{"compound": "regular Zn atom (as a self-trapping site) near the interface of amorphous Al2O3 on amorphous InGaZn4O7", "system": "3.5 Å into the amorphous InGaZn4O7 from interface 2, at a site bonded to 4 O, Fermi level at the VBM of amorphous InGaZn4O7", "method": "r2SCAN", "remark": "one site in one model; not checked against measurements", "formation energy from the neutral site as built, charge 0 [eV]": 0.00}